At the r2SCAN level, LaGaTiO5 (No. 15) shows a slope of E_g versus pressure of 25.2 meV/GPa, a calculated hydrostatic deformation potential of the gap (dE_g/dlnV) of -3.12 eV and a B of 124 GPa.

According to r2SCAN+rVV10, Cs2HgO2 (No. 139) has a slope of E_g versus pressure of -75.6 meV/GPa, a calculated hydrostatic deformation potential of the gap (dE_g/dlnV) of 2.06 eV, a calculated V(∂E_g^dir/∂V) of 1.58 eV and a B of 27.2 GPa.

At the r2SCAN+U level, NiMn2(PO4)3 (No. 5) shows a slope of E_g versus pressure of 3.0 meV/GPa, a calculated hydrostatic deformation potential of the gap (dE_g/dlnV) of -0.44 eV, a calculated V(∂E_g^dir/∂V) of -0.38 eV, a d ln μ/d ln V of the magnetic moment μ of 0.27 and a B of 147 GPa.

According to r2SCAN+rVV10, C16H14CuO6 (No. 14) has a slope of E_g versus pressure of -147 meV/GPa, a calculated hydrostatic deformation potential of the gap (dE_g/dlnV) of 2.60 eV, a calculated V(∂E_g^dir/∂V) of 3.22 eV and a B of 17.7 GPa.

According to r2SCAN+rVV10, K3SbTe3 (No. 198) has a slope of E_g versus pressure of -36.5 meV/GPa, a calculated hydrostatic deformation potential of the gap (dE_g/dlnV) of 0.48 eV, a calculated V(∂E_g^dir/∂V) of 0.46 eV and a B of 13.2 GPa.

At the r2SCAN+U level, NiAl2O4 (No. 8) shows a slope of E_g versus pressure of -2.7 meV/GPa, a calculated hydrostatic deformation potential of the gap (dE_g/dlnV) of 0.60 eV, a calculated V(∂E_g^dir/∂V) of 0.64 eV, a d ln μ/d ln V of the magnetic moment μ of 0.03 and a B of 221 GPa.

At the r2SCAN+U level, Ca2AlMoO5 (No. 9) shows a slope of E_g versus pressure of 4.4 meV/GPa, a calculated hydrostatic deformation potential of the gap (dE_g/dlnV) of -0.57 eV, a calculated V(∂E_g^dir/∂V) of -1.04 eV, a d ln μ/d ln V of the magnetic moment μ of 0.25 and a B of 130 GPa.

At the r2SCAN level, Nd6Si4S17 (P-1) (remark: 4f levels left out) shows a slope of E_g versus pressure of -8.7 meV/GPa, a calculated hydrostatic deformation potential of the gap (dE_g/dlnV) of 0.45 eV, a calculated V(∂E_g^dir/∂V) of 0.20 eV and a B of 51.4 GPa.

At the r2SCAN+rVV10 level, Ca4P2Te (No. 227) shows a slope of E_g versus pressure of -6.4 meV/GPa, a calculated hydrostatic deformation potential of the gap (dE_g/dlnV) of 0.25 eV, a calculated V(∂E_g^dir/∂V) of 0.22 eV and a B of 38.9 GPa.

According to r2SCAN+U, MnInF3 (No. 40) has a slope of E_g versus pressure of -143 meV/GPa, a calculated hydrostatic deformation potential of the gap (dE_g/dlnV) of 1.76 eV, a calculated V(∂E_g^dir/∂V) of 0.04 eV, a d ln μ/d ln V of the magnetic moment μ of 0.01 and a B of 12.3 GPa.

According to r2SCAN+U, AgNiFeF6 (No. 163) has a slope of E_g versus pressure of -89.1 meV/GPa, a calculated hydrostatic deformation potential of the gap (dE_g/dlnV) of 4.29 eV, a calculated V(∂E_g^dir/∂V) of 4.60 eV, a d ln μ/d ln V of the magnetic moment μ of 0.04 and a B of 48.1 GPa.

According to r2SCAN, ZrNF (No. 166) has a slope of E_g versus pressure of 3.8 meV/GPa, a calculated hydrostatic deformation potential of the gap (dE_g/dlnV) of -0.70 eV, a calculated V(∂E_g^dir/∂V) of -0.70 eV and a B of 182 GPa.

At the r2SCAN level, Ba2GeO4 (Pnma) shows a slope of E_g versus pressure of 39.4 meV/GPa, a calculated hydrostatic deformation potential of the gap (dE_g/dlnV) of -2.44 eV, a calculated V(∂E_g^dir/∂V) of -2.44 eV and a B of 61.9 GPa.

At the r2SCAN+rVV10 level, Na4BaSi2Se6 (No. 5) shows a slope of E_g versus pressure of -47.2 meV/GPa, a calculated hydrostatic deformation potential of the gap (dE_g/dlnV) of 1.30 eV, a calculated V(∂E_g^dir/∂V) of 1.13 eV and a B of 27.6 GPa.

According to r2SCAN, CuScS2 (No. 10) has a slope of E_g versus pressure of -30.6 meV/GPa, a calculated hydrostatic deformation potential of the gap (dE_g/dlnV) of 2.41 eV, a calculated V(∂E_g^dir/∂V) of 0.51 eV and a B of 78.9 GPa.

According to r2SCAN+U, Na2CrF4 (P21/c) has a slope of E_g versus pressure of 8.5 meV/GPa, a calculated hydrostatic deformation potential of the gap (dE_g/dlnV) of -0.42 eV, a calculated V(∂E_g^dir/∂V) of -0.17 eV, a d ln μ/d ln V of the magnetic moment μ of 0.02 and a B of 49.5 GPa.

At the r2SCAN level, rutile ZnF2 shows a slope of E_g versus pressure of 5.0 meV/GPa, a calculated hydrostatic deformation potential of the gap (dE_g/dlnV) of -0.57 eV, a calculated V(∂E_g^dir/∂V) of -0.57 eV and a B of 116 GPa. In experiments on it, the bulk modulus is 109.57 GPa (rutile, 298 K, isothermal, Hill average of single-crystal constants, ultrasonic pulse).

According to r2SCAN, La2FeN3 (No. 15) has a slope of E_g versus pressure of -17.8 meV/GPa, a calculated hydrostatic deformation potential of the gap (dE_g/dlnV) of 2.15 eV, a calculated V(∂E_g^dir/∂V) of 3.09 eV, a d ln μ/d ln V of the magnetic moment μ of 0.70 and a B of 121 GPa.

At the r2SCAN level, SrLuCuSe3 (No. 63) shows a slope of E_g versus pressure of -24.2 meV/GPa, a calculated hydrostatic deformation potential of the gap (dE_g/dlnV) of 1.30 eV, a calculated V(∂E_g^dir/∂V) of 0.21 eV and a B of 53.7 GPa.

At the r2SCAN+U level, ZnNi4O8 (R-3m) shows a slope of E_g versus pressure of -31.6 meV/GPa, a calculated hydrostatic deformation potential of the gap (dE_g/dlnV) of 3.71 eV, a calculated V(∂E_g^dir/∂V) of 3.72 eV, a d ln μ/d ln V of the magnetic moment μ of -0.08 and a B of 117 GPa.

According to r2SCAN+U, Li2MgMn3O8 (No. 212) has a slope of E_g versus pressure of 17.5 meV/GPa, a calculated hydrostatic deformation potential of the gap (dE_g/dlnV) of -2.32 eV, a calculated V(∂E_g^dir/∂V) of -1.54 eV, a d ln μ/d ln V of the magnetic moment μ of 0.37 and a B of 133 GPa.

At the r2SCAN level, Li8PbO6 (No. 148) shows a slope of E_g versus pressure of 61.3 meV/GPa, a calculated hydrostatic deformation potential of the gap (dE_g/dlnV) of -5.56 eV, a calculated V(∂E_g^dir/∂V) of -5.72 eV and a B of 90.8 GPa.

At the r2SCAN+U level, perovskite CdVO3 (Pnma) shows a slope of E_g versus pressure of -13.1 meV/GPa, a calculated hydrostatic deformation potential of the gap (dE_g/dlnV) of 2.63 eV, a d ln μ/d ln V of the magnetic moment μ of 0.71 and a B of 200 GPa.

According to r2SCAN, SrLu2S4 (Pnma) has a slope of E_g versus pressure of -49.3 meV/GPa, a calculated hydrostatic deformation potential of the gap (dE_g/dlnV) of 3.42 eV, a calculated V(∂E_g^dir/∂V) of 3.42 eV and a B of 69.3 GPa.